Computed values

Calculations on a free-standing (10-10) film of 6 cation layers cut from wurtzite (P63mc) AlN (2×1 cell, with 4 H2O taken up on each face per 31 Å² cell) with r2SCAN on r2SCAN+rVV10 geometries (remark: the same calculation in r2SCAN+rVV10 missed its lab check) yield a surface energy (mean of both faces, relative to the crystal and free H2O at 0 K) of -2.62 J/m² and an energy change from the bare film (per H2O taken up, negative if favorable) of -2.435 eV.

With r2SCAN+rVV10, we obtain for the reaction PH3(g) → PH2* + H* (dissociative adsorption; PH2 goes to the Si atom and H to the C atom) at an atom of a step's edge and the lower terrace's nearest (bare C and bare Si) on otherwise H-covered 4H-SiC(0001) with bilayer steps (2.62 nm² cell) a P-Si distance at the transition state (a bond that the reaction forms) of 2.38 Å, a H-C distance at the transition state (a bond that the reaction forms) of 2.40 Å, a P-H distance at the transition state (a bond that the reaction breaks) of 1.41 Å and a lower bound on the transition state's imaginary frequency of 362 cm-1.

With optB88-vdW//rev-vdW-DF2, we obtain for the reaction CH2* → CH* + H* on Si-terminated Mo5Si3(110) (remark: not checked against measurements) a reaction energy (each species adsorbed separately) of -0.17 eV.

Calculations on the reaction Si(OH)(OtBu)3 → C12H27O4Si* + H* (by C-H scission; Si(OH)(OtBu)3 = tris(tert-butoxy)(hydroxy)silane) on bare tungsten(110) (slab cell with a surface area of 1.13 nm²) with rev-vdW-DF2//r2SCAN+rVV10 (remark: not checked against measurements) yield a reaction energy (from the separated reactants to the adsorbed products) of -2.09 eV.

Calculations on a substitutional Ni impurity at a lattice site 2.3 Å beneath the (111) surface of Pt with BEEF-vdW on rescaled rev-vdW-DF2 geometries (remark: the same calculation in rev-vdW-DF2 missed its lab check on pure metals; magnetic, but relaxed without spin) yield a substitution energy (Ni taken from ferromagnetic solid Ni, Pt returned to solid Pt) of -0.20 eV.

With LC-ωPBE-D3(BJ)/SMD//B3LYP-D4, we obtain for Ge–Si oxidation by Cl2(aq) in SiGe modeled as the GeH2(SiH3)-SiH3 cluster (single-step oxidation in 1 M etchant, 3 extra water molecules treated explicitly) (remark: this method missed its lab check; ωB97M-V's barriers for Ge and SiGe are far above those from measured etch rates) a Gibbs energy barrier at 25 °C (largest rise from the reactants or any minimum reached first) of 119.3 kJ/mol and a log10 of the Eyring rate per bond in s⁻¹ (25 °C, 1 mol/L of etchant) of -8.1.

Calculations on the reaction SbCl2I(g) + e⁻ → SbClI(g) + Cl⁻(g) with CCSD(T)//ωB97X-D3(BJ) (remark: not checked against measurements) yield a thermochemical threshold energy at 0 K of -0.27 eV.

With r2SCAN-D4/SMD//B3LYP-D4 with no outer waters, we obtain for the complex formation step [RuF5(H2O)]²⁻ + F⁻ ⇄ [RuF6]³⁻ + H2O in aqueous medium (remark: the same calculation in ωB97M-V/SMD missed its lab check; the method's mean absolute error on like measurements is 8.8 log units) a log10 of the binding constant at 25 °C of 4.8.

With PBE0-D3(BJ)//ωB97X-D3(BJ), we obtain for gaseous RuH2Cl (name: chlorodihydridoruthenium) (remark: not checked against measurements; a species has a lower, rearranged form) a vertical ionization energy of 8.70 eV, a vertical electron affinity of 1.35 eV and an adiabatic electron affinity of 2.28 eV.

With ωB97M-V/SMD//B3LYP-D4, we obtain for the aqueous cleavage of the Si-O bond of Si(OH)2-O in the ring Si(OH)2O(Si(OH)2O)2 (a cluster model of strained SiO2) by acid hydrolysis with H3O⁺ (3 additional explicit water molecules, 1 M etchant, associative pathway, not the lowest path found) (remark: this method missed its lab check; probably too high, as the hydronium must stay beside the bond) a Gibbs energy barrier at 25 °C (largest rise from the reactants or any minimum reached first) of 92.7 kJ/mol.

Calculations on an In atom (bonded to 5 O; 3.69 Å from the defect) at interstitial H (charge +1; as a hydroxyl; nearest metals In at 2.6 Å, In at 2.7 Å, In at 2.7 Å, Zn at 2.7 Å and Zn at 3.6 Å) in InGaZnO4 in a low-density amorphous state at 5.24 g/cm³ with LAK on r2SCAN geometries (remark: such values missed their lab check, which had only other elements; a learned potential made the glass) yield a quadrupole coupling C_Q of ¹¹⁵In of 320 MHz.

Calculations on a native N interstitial in GaN (charge -1, atom: N with 1 N at 1.45 Å and 2 Ga at 1.82 Å, bonded to the defect's own N) with PBEsol ΔSCF on r2SCAN geometries (remark: such values missed their lab check) yield a core-level N 1s binding-energy shift (relative to the perfect crystal) of -1.12 eV.

With transition-state theory on optB88-vdW//r2SCAN+rVV10, we obtain for the reaction aniline → aniline* (which only swaps a proton with the surface) on amorphous TiO2 surface with an OH density of 4.1 nm⁻² (supercell area 1.46 nm², p_gas = 10 Pa) (remark: r2SCAN+rVV10 missed its lab check on sticking probabilities; one patch of a glass that a learned potential made; the saddle may be that of another motion; the step only swaps a proton, and leaves the molecule whole; with estimated vibrations) a log10 of the rate constant of the reaction from the adsorbed state in s⁻¹ (250 °C) of 1.3.

Calculations on RhLaSi3 in I4mm (r²SCAN geometry) with HSE06 + Boltzmann transport with a constant mean free path (remark: the same calculation in r2SCAN missed its lab check) yield an ordinary weak-field Hall coefficient at 295 K (negative if electron-like) (field along a) of 0.143 ×10⁻¹⁰ m³/C, an ordinary weak-field Hall coefficient at 295 K (negative if electron-like) (field along c) of 2.45 ×10⁻¹⁰ m³/C and an ordinary weak-field Hall coefficient at 295 K (negative if electron-like) (averaged over directions) of 0.913 ×10⁻¹⁰ m³/C.

Calculations on the transition state for conversion of HfCl4 and HI into HfCl3I and HCl by homogeneous vapor-phase protonolysis (on the singlet potential energy surface) with ωB97X-D3(BJ) yield a magnitude of the imaginary frequency of 422 cm-1 and a total Hirshfeld charge on the first reactant's atoms of -0.05 e.

With LAK on r2SCAN geometries, we obtain for a Ga atom (bonded to 5 O; 3.50 Å from the defect) at interstitial H (charge +1; as a hydroxyl; nearest metals In at 2.5 Å, In at 2.6 Å, In at 2.7 Å, In at 2.9 Å and In at 3.1 Å) in amorphous In-Ga-Zn-O (In:Ga:Zn = 10:1:1) (remark: such values missed their lab check; a learned potential made the glass; includes a lasting rearrangement of the glass) a quadrupole coupling C_Q of ⁷¹Ga of 7.2 MHz.

With r2SCAN, we obtain for N replacing O in bixbyite In2O3 in Ia-3 (lowest-energy configuration for each charge state) (remark: not checked against measurements) a transition level above valence band (+2/0) of 0.66 eV, a pressure coefficient of the transition level's height above the valence band (+2/0) of -14 meV/GPa and a pressure coefficient of the transition level's depth below the conduction band (+2/0) of 48 meV/GPa.

With harmonic transition-state theory on optB88-vdW//rev-vdW-DF2, we obtain for the reaction CHC* → CH* + C* on Si-terminated Mo3Si(110) (remark: the same calculation in rev-vdW-DF2 missed its lab check on barriers) a log10 of the forward rate constant in s⁻¹ (200 °C) of -3.1, a log10 of the forward rate constant in s⁻¹ (300 °C) of -0.2, a log10 of the forward rate constant in s⁻¹ (400 °C) of 1.9 and a log10 of the backward rate constant in s⁻¹ (300 °C, per site at unit coverages) of 6.8.

Calculations on the third transition state in the aqueous cleavage of the Si-H bond of SiH-H on an edge of a ten-atom cage cut from silicon and capped with H, as on a (100) face (a cluster model of silicon) by OH⁻ (3 further explicit waters, etchant at 1 mol/L, associative path; at this point: H transfer) with B3LYP-D4/C-PCM yield a Si-H distance (bond to the leaving group) of 3.339 Å and a magnitude of the imaginary frequency of 866 cm-1.

Calculations on Al/Sc-terminated Al3Sc(111) with one outermost Al atom replaced by F (F shifts off the site during geometry optimization) with RPBE on rescaled rev-vdW-DF2 geometries (remark: the same calculation in rev-vdW-DF2 missed its lab check on pure metals) yield a substitution energy (F taken from gaseous HF minus ½ H2, Al returned to solid Al) of -0.91 eV and a segregation energy (from the like site 4.9 Å deep, negative if this site is favored) of -2.10 eV.

With r2SCAN on r2SCAN+rVV10 geometries, we obtain for a Cl atom (bonded to Si of the surface) of reacted Si(nPr)Cl3 (split into C3H7Cl2Si (on O) and Cl (on Si)) on dried amorphous SiO2, with strained, exposed Si and 1.4 free OH per nm² (coverage 0.69 per nm²) (remark: one small patch, and a learned potential made the glass; the surface is metastable, as it has a lower form; other products may be lower) a Bader charge of Cl (ground state) of -0.76 e, a Bader charge of Cl (with the core hole, counting its charge) of 0.04 e and an adsorbate's gain of Bader electrons with the core hole (which overstates the charge transfer) of 0.18.

Calculations on the dissociation of adsorbed HCl into adsorbed Cl and H on the Si-terminated (112) surface of tetragonal MoSi2 at an initial fluorine coverage of 9.7 atoms/nm² (lateral cell area: 1.24 nm²) with rev-vdW-DF2 (remark: this method missed its lab check on clean surfaces' barriers; the surface itself rearranges; may include a further rebuilding of the surface; any barrier to entering the layer is left out) yield an energy of the transition state relative to the gas-phase reactant of 0.27 eV.

Calculations on CH3CN/Mo(110) with rev-vdW-DF2 (remark: this method missed its lab check on binding energies) yield a harmonic free energy of adsorption at 10 Pa (200 °C) of -1.94 eV, a harmonic free energy of adsorption at 10 Pa (300 °C) of -1.68 eV and a harmonic free energy of adsorption at 10 Pa (400 °C) of -1.42 eV.

Calculations on an isolated system of one neutral calcium atom and one neutral lead atom (lowest state found, E(AB) − E(A) − E(B)) with scalar-relativistic Hartree-Fock (remark: not checked against measurements; lacks spin-orbit coupling, which matters here) yield an interaction energy (1.6 Å apart) of 24.20 eV, an interaction energy (1.8 Å apart) of 12.73 eV, an interaction energy (2 Å apart) of 6.857 eV, an interaction energy (2.2 Å apart) of 3.209 eV, an interaction energy (2.4 Å apart) of 1.059 eV and an interaction energy (2.6 Å apart) of -0.108 eV.